Simulation summary

formula & space group & case & method & remark & result \\
\hline
a-In-Si-O (In:Si = 14:1) containing an H_i defect & - & mean over sites & DD-PBE0 & a learned potential made the glass; not checked against measurements; in r2SCAN it would probably ionise first at some sites & easiest single-hop barrier for hydrogen migration among the metal cations, charge state -1 0.83 eV \\
the gas-phase protolysis MoHCp2I + HI → MoCp2I2 + H2 & - & - & ωB97X-D3(BJ) & - & entropy change of the reaction at 298 K and 1 bar -33.0 J/(mol K); zero-point vibrational energy contribution to the heat of reaction -6.0 kJ/mol \\
bare β-Ga2O3(010) & - & C atom (in C6H18HfN3; bonded to 3 H and N; 2.4 Å above the adsorbate-free surface's top heavy atom) of the adsorbed product of the step Hf(NMe2)4 → Hf(NMe2)3* + NMe2*, coverage 0.73 per nm² & HSE06 ΔSCF on r2SCAN+rVV10 geometries & not checked against measurements; the surface is metastable, as it has a lower form; the product may have lower forms & carbon 1s core-electron binding-energy shift relative to C bonded to 3 H and N in gaseous Hf(NMe2)4, averaged over 8 such atoms 0.30 eV \\
reaction Ni(tmeda)* → Ni* + tmeda* on Si-terminated NiSi2(111) precovered with 15.6 Ni per nm² & - & 1.15 nm² cell, tmeda: tetramethylethylenediamine & r2SCAN+rVV10//rev-vdW-DF2 & the same calculation in rev-vdW-DF2 missed its lab check on clean surfaces' barriers; the barrier may be too high, as the path starts above the reactants' lowest state; the saddle has no imaginary mode on a rigid slab; the program warned about an electronic state & activation barrier relative to the adsorbed reactant 0.65 eV; reverse E$_a$ relative to isolated adsorbed products 0.69 eV; TS energy shift, covered minus clean surface, gas-referenced 0.45 eV \\
(OH + H)/Si$_{0.5}$Ge$_{0.5}$(100) (one Si–OH and one Ge–H per dimer, alternate sides of the row) & - & etch step (*GeH)(*Si)2Si(OH) + H2O(g) + H2O(g) → (*Si)2Si(OH)2 + *GeH2 + H2O(g) (H2O breaking the Si-Ge dimer bond, with a second H2O as the proton's relay), at the Si that starts bonded to O at 1.66, Si at 2.35, Si at 2.36 and Ge at 2.47 Å, whose 2.47 Å bond breaks, 1.22 nm² cell & r2SCAN+rVV10 & not checked against measurements; one random arrangement of the alloy & coadsorption energy E$_{coads}$ of both reactant molecules (negative = bound) -1.35 eV; energy of reaction for infinitely separated reactants and products -1.08 eV; ΔE (separated reactants → adsorbed products) -1.45 eV; energy required to desorb the volatile reaction product 0.36 eV \\
non-crystalline In–Ga–Zn oxide with [In]:[Ga]:[Zn] = 1:3:6 & - & O atom (bonded to 1 Ga and 2 Zn at 1.82 to 1.92 Å), defect-free, quenched sample 7 & r2SCAN with semicore states & such values missed their lab check; a learned potential made the glass & C_Q (e²qQ/h) of ¹⁷O 5.33 MHz \\
non-crystalline In–Ga–Zn oxide with [In]:[Ga]:[Zn] = 3:1:2 & - & O atom (neighbours In at 2.09 Å (which has 6 O), Zn at 2.15 Å (5 O), In at 2.21 Å (6 O), In at 2.29 Å (6 O)), defect-free, quenched sample 7, 1 eV broadening, energy scale calibrated to ZnO's measured peak & r2SCAN with a full core hole & not checked against measurements; a learned potential made the glass & O K-edge absorption cross section at the 1st of 2 peaks 1.03 Mb; cross section at the 2nd of 2 maxima in the O K-edge NEXAFS 0.84 Mb \\
reaction RuF₅* → RuF₄* + F* on Ru/Si-terminated CsCl-type RuSi(110) precovered with 4.1 I per nm² & - & 0.97 nm² surface supercell & harmonic transition-state theory on r2SCAN+rVV10//rev-vdW-DF2 & the same calculation in rev-vdW-DF2 missed its lab check on clean surfaces' barriers; the layer rearranges into a higher form than its reference, and a lower one may exist; no saddle, as the path falls straight to the products; may be too fast, as any rise to the separated fragments isn't counted & log10(reaction probability per collision from the gas) at 300 °C, site blocking by the layer ignored 0.0 \\
non-crystalline In–Ga–Zn oxide with [In]:[Ga]:[Zn] = 5:1:3 & - & O atom (bonded to 3 In and 1 Zn; 3.34 Å from the defect) at an O vacancy holding one H (charge -1; as H on metal; the missing O was bonded to 3 In and 1 Zn; nearest metals In at 2.0 Å, In at 2.0 Å, Zn at 2.3 Å, In at 2.5 Å and In at 3.7 Å) & DFT (r2SCAN) & not checked against measurements; a learned potential made the glass; it may ionize in a larger cell; metals trap two of the electrons, and in HSE06 such forms are almost never as stable as charge +1; without the cell's charged background, about 0.2 eV higher per unit of positive charge; with the core hole its sign may differ & initial-state chemical shift of the O 1s binding energy from its mean in the defect-free film 0.02 eV; ΔE$_B$(O 1s, initial state) with respect to the same site in the defect-free cell -0.17 eV \\
the Σ35 (513)[11-2] symmetric tilt grain boundary in fcc Cu & - & pulled along its normal at 0 K with the lateral lattice held, 40-site bicrystal 4.4 Å across at its narrowest with boundaries 12 Å apart, 450 eV cutoff, strain counted from the clean bicrystal's length, tension positive & DFT (r2SCAN) & not fully relaxed & normal stress at 22.5% elongation 11.9 GPa; normal stress at 24% elongation 13.1 GPa; normal stress at 27% elongation 12.8 GPa \\
rhombohedral antimony(III) telluride & R-3m & silver in an interstitial position (Ag$_\text{i}$) & DD-RSH-CAM + a hydrogenic model with r2SCAN's band mass & an unsure finite-size correction; a lower state may be missing; spin-orbit coupling matters here, and is left out; less sure for a partly filled d or f shell; this method missed its lab check & trap level E$_t$ − E$_v$ (0/+) 0.28 eV; donor ionization energy (0/+) 0.00 eV \\
Ni3Si & Pm-3m & Nb migration by the vacancy mechanism, on Ni's site, paired with a vacancy of Ni, rich limits set by the pure elements or spontaneous vacancies, ignoring other compounds & PBEsol on r2SCAN geometries & the same calculation in r2SCAN missed its lab check; an upper bound; diffusion in real samples may be far faster & Ni-rich activation energy for diffusion via equilibrium vacancies 2.40 eV; Si-rich activation energy for diffusion via equilibrium vacancies 1.69 eV \\
uncovered (111) face of rhodium & - & loss peak (mostly the Si-H stretch of SiH bonded to three Rh) in the infrared difference spectrum (after less before, reacting groups only, field normal to the surface, 20 cm-1 line width) of the step SiH3* → SiH2* + H* (earlier: SiH4 dissociates at its bond to H), 1.0 nm² cell & r2SCAN+rVV10 & not checked against measurements; two H had left the Si atom beforehand, which the equation doesn't show; the product may have lower forms & IR intensity loss per cell (equivalent single line of the same peak height) 38 km/mol \\
non-crystalline In–Ga–Zn oxide with [In]:[Ga]:[Zn] = 1:2:1 & - & Zn atom (bonded to 4 O at 1.87 to 2.02 Å), defect-free, quenched sample 8 & LAK on r2SCAN geometries & such values missed their lab check; a learned potential made the glass & C_Q(⁶⁷Zn) -22.6 MHz \\
gaseous Mn(NH2)(CO)3⁻ & - & anion of: amidotricarbonylmanganese & ωB97M-V//ωB97X-D3(BJ) & - & multiplicity of the most stable spin state 2 \\
MgZn$_3$Se$_4$ & P-43m & phosphorus atom occupying a zinc lattice site (P$_\text{Zn}$), an ordered alloy & DD-RSH-CAM & - & emission bandwidth at 300 K for hole capture by a center of charge 0 0.55 eV \\
copper at the coincidence-lattice interface of iridium (111) with the oxygen-terminated (0001) face of α-quartz SiO$_2$ & - & one solute atom per 0.83 nm², matched at 13:4 surface cells, rotated by 13.9°, SiO2 strained by -0.4% and -0.4% & RPBE & not checked against measurements; an idealized interface, with no sites tried inside the SiO2; the partner has distorted; may depend strongly on the coverage & E$_{seg}$ at the most favorable segregation site, relative to a substitutional site in bulk Ir (negative if bound) -0.63 eV \\
anatase (titania) & - & vanadium atom occupying a titanium lattice site, charge -1, spin 1, about C2v symmetry, nucleus: Ti with 6 O at 1.88 to 1.99 Å, 3.75 Å from the atom with the most spin, mean of 2 alike & r2SCAN on HSE06 geometries & - & Voronoi atomic spin population ρ 0.030 electrons \\
interstitial O in amorphous In-Ga oxide (In:Ga = 2:1) & - & at a site where it rests at charge 0 as a peroxide ion, with O bonded to Ga at 2.07 Å, In at 2.31 Å, In at 2.55 Å, and O bonded to In at 2.14 Å, In at 2.19 Å & hybrid DFT (HSE06) & a learned potential made the glass; not checked against measurements, and a related check on crystals missed; a single hole may be bound too weakly; one site in one model & correlation energy U -0.86 eV \\
wurtzite Al0.67Sc0.33N with Zn on 4.17% of the cation sites and O on 4.17% of the anion sites & - & stress-free, one quasi-random Al30Sc16Zn2N46O2 cell & r2SCAN+rVV10 & - & mean Al charge state from Bader partitioning, positive for electron loss 2.50 e \\
fluorinated monoclinic HfO2(001), with 7.6 bridging F per nm² & - & F atom (bonded to Si, and to Hf of the surface; one of 2 alike) of intact adsorbed SiF4, coverage 0.95 per nm² & HSE06 ΔSCF on r2SCAN+rVV10 geometries & its lab check passed, but had no case like this; one of several forms of this termination; the surface is metastable, as it has a lower form; at best metastable, as a reacted form is lower & E$_B$(F 1s) (adsorbate-free surface E$_{vac}$ = 0, calibrated to one experimental line) 691.44 eV \\
O vacancy with added 2 F near the interface of La-doped HfO2/SiO2 on Si(001) & - & 0.2 Å into the amorphous HfO2 from interface 2, the first interface of SiO2 with HfO2 & hybrid DFT (HSE06) & one site in one model; includes a wider rearrangement of the stack; a lower structure may be missing; not checked against measurements & passivation energy relative to F$_2$ molecules (negative if exothermic) with the Fermi level at Si midgap -8.11 eV; passivation reaction energy (negative if exothermic) from 2 HF, releasing H2 (Fermi level at mid-gap of Si) -2.30 eV \\
CH$_3$CH$_2$C(ads) on Ti$_5$Si$_3$(0001) with Si/Ti termination & - & - & RPBE//rev-vdW-DF2 & the same calculation in rev-vdW-DF2 missed its lab check; the program warned about an electronic state & E$_{form}$ using CH$_4$ gas and H$_2$ gas as references 2.32 eV \\
wurtzite cadmium selenide & - & platinum in an interstitial position (Pt$_\text{i}$) & DD-RSH-CAM & - & closest platinum–selenium distance, charge state +2 2.48 angstrom; closest platinum–selenium distance, charge state +1 2.36 angstrom; closest platinum–selenium distance, charge state 0 2.39 angstrom \\
α-cristobalite SiO2(101) with 4.9 single silanols per nm² & - & C atom (in C3H10NOSi; bonded to 3 H and N; one of 2 alike) of the adsorbed product of the step O-SiMe2(NMe2)* + H2O → O-SiMe(NMe2)(OH)* + CH4 (earlier: SiMe2(NMe2)2 binds at O-H and loses NMe2 as HNMe2), coverage 0.61 per nm² & HSE06 ΔSCF on r2SCAN+rVV10 geometries & not checked against measurements; the product may have lower forms & C 1s XPS chemical shift vs. C bonded to 3 H and one N in gas-phase BDMADMS 0.03 eV \\
Pca2_1 ZrO$_2$ (001) slab in vacuum (2 cation layers) & - & polar axis c, 1×2 cell, with 1 × (O²⁻ added on the positive face and O²⁻ taken off on the negative face) per 53 Å² cell, faces named by its polarization as cut & HSE06 on r2SCAN+rVV10 geometries & not checked against measurements; the film left that phase as it relaxed, and what it became depends on the search; the k-mesh can miss a band edge & ionization energy (IE) of the surface toward which the polarization points 8.95 eV; ionization energy (IE) at the face with negative polarization charge 8.95 eV; electron affinity E$_{vac}$ − E$_C$ on the side with positive bound polarization charge 3.63 eV; electron affinity of the negative polar surface 3.63 eV \\
molybdenum disilicide (MoSi$_2$) & I4/mmm & diffusion of interstitial chlorine, on the way Cl takes a site of Si and pushes that atom out, in the slowest direction, along [001] & r2SCAN+rVV10 + harmonic transition-state theory on rescaled r2SCAN geometries and vibrations & not checked against measurements; one saddle of the network is mostly a move of host atoms, with an assumed prefactor; most of the impurity would be trapped at vacancies, so a measured diffusivity would be lower & log₁₀[D(100 °C)/(m² s⁻¹)] -26.9; log₁₀[D(400 °C)/(m² s⁻¹)] -17.3; log₁₀[D(800 °C)/(m² s⁻¹)] -13.0; effective activation energy of diffusivity, −k$_B$ d(ln D)/d(1/T), at 400 °C 1.57 eV; log₁₀ of the diffusivity prefactor in m²/s at 400 °C -5.6 \\
amorphous gallium zinc oxide with an atomic Ga:Zn ratio of 1:5 & - & O atom (bonded to 4 Zn; 3.97 Å from the defect) at interstitial H (charge -1; as a hydroxyl; nearest metals Zn at 2.5 Å, Zn at 2.5 Å, Zn at 2.6 Å, Zn at 2.6 Å and Zn at 2.9 Å) & HSE06 on r2SCAN geometries & such values missed their lab check; a learned potential made the glass; it may ionize in a larger cell; metals trap two of the electrons, and in HSE06 such forms are almost never as stable as charge +1; includes a lasting rearrangement of the glass & C_Q (e²qQ/h) of ¹⁷O 4.62 MHz \\
hydrolytic Sn–N bond cleavage with H$_3$O⁺ in acidic aqueous solution (oxidised tin nitride surface modelled as a Sn(OH)$_3$-NHSn(OH)$_3$ cluster) & - & 3 further explicit waters, etchant at 1 mol/L, hydrolysis & ωB97M-V/SMD//B3LYP-D4 & this method missed its lab check; rough, as its top isn't a saddle; the metal has fewer neighbors than in many solids, so may react far more easily than its film; the metal may hold too few waters; ωB97M-V's barriers on metals are below measured ones; forms with a further bridge, which can be much lower, were left out & effective activation Gibbs energy at 25 °C (maximum rise above the lowest preceding minimum, reactants included) 66.9 kJ/mol; per-bond log10 TST rate (rate in s⁻¹) for 1 M etchant at T = 25 °C 1.1 \\
adsorbate-free NiAl(110) & - & ordered monolayer of the sulfonic acid C4H10O3S (R-SO3H → RSO3* + ½ H2, R = butyl), 4.33 molecules per nm², 1 per cell & rev-vdW-DF2 & - & tail gauche bond count 0 per cell; mean molecule–substrate bond count 2 per molecule; mean d(O_mol–Al_surf) 1.92 angstrom \\
gas-phase dissociative electron attachment e⁻ + WO2(OMe)2 → WO(OMe)2 + O⁻ & - & - & CCSD(T)//ωB97X-D3(BJ) & not checked against measurements & thermodynamic threshold energy at 0 K 5.50 eV \\
RhF$_6$···H$_2$O$_2$ precursor complex on the gas-phase protolysis pathway to Rh(OOH)F$_5$ + HF & - & quartet & ωB97M-V//ωB97X-D3(BJ) & not checked against measurements & enthalpy minus the summed enthalpies of the isolated reactants, all at 298 K -250.2 kJ/mol \\